Calculated properties

double perovskite strontium aluminum tantalate (Fm3̄m) / r2SCAN meta-GGA / onset of strong absorption (10 per μm) 4.863 eV / reflectance at 589 nm 12.64 % / refractive index at 589 nm 2.103 / extinction coefficient at 589 nm 0.000 / refractive index at 193 nm 1.638
LuIn2 (P6/mmm) / HSE06 hybrid DFT / volume 24.4 Å³ per atom
YZn₄Ga (Cmmm) / rMS-RPBEl / calculated band gap 0.00 eV
C₆H₁₄N₄O₆ (P2₁/c), +4.5% biaxial strain parallel to (100) / DFT-LDA / calculated smallest direct gap 3.011 eV
HfTiVTe₆ (P3m1), -1.6% biaxial strain parallel to (0001) / rev-vdW-DF2 / magnetic moment 0.13 μB per atom
rutile ruthenium dioxide / rev-vdW-DF2 / density of states within about 0.2 eV of the Fermi level 0.580 states/eV per atom
Cd₃Zn₂Te₅ (R3m) / SevenNet-l3i5 (machine-learned potential) / volume 33.6 Å³ per atom
Si₂HCl₅ (P2₁/c), under 1.5 GPa / TASK / calculated band gap 6.05 eV
Ti₂Fe₃Al (P4/mmm), [001] axis strained uniaxially by +3% / EAM (force field) / energy relative to the unstrained cell 1.188 meV/atom / uniaxial stress, positive in tension 0.805 GPa
Ti4N3 (R-3m) / PET-MAD-S 1.6 (machine-learned potential) / elastic constant C44 99.25 GPa / Poisson's ratio (Hill average) 0.263 / longitudinal speed of sound in a polycrystal 8.416 km/s / transverse speed of sound in a polycrystal 4.770 km/s / elastic Debye temperature 715.7 K
Na₂InBiI₆ (R3), -1% biaxial strain parallel to (0001) / HSE06 hybrid DFT / lattice constant a 8.036 Å / lattice constant c 22.71 Å / density 4.437 g/cm³ / mean distance to the nearest neighbour 3.147 Å / shortest distance from In to its first shell of neighbours 3.402 Å / longest distance from In to its first shell of neighbours 3.492 Å
Ag₂Li₂TiS₄ (I4̄2m), [001] axis strained uniaxially by -1% / DFT (PBEsol) / onset of strong absorption (10 per μm) 2.202 eV / reflectance at 589 nm 31.60 % / refractive index at 589 nm 3.539 / extinction coefficient at 589 nm 0.304 / refractive index at 193 nm 2.063 / extinction coefficient at 193 nm 1.006
CO2 (Pnma) / DD-RSH-CAM / calculated band gap 12.36 eV
BaSr2Sc4O9 (R-3m) / WC / hole mass (harmonic mean over directions) 1.267 m_e
Al4CO4 (Cmc21), +4.5% shear strain between [010] and [100] / DFT-LDA (remark: doubtful) / hole mass (harmonic mean over directions) 4.803 m_e
Ba₂Sr₄N₃H₃ (C2/m), +1% biaxial strain parallel to (010) / HSE06 hybrid DFT / electron effective mass 0.59 electron masses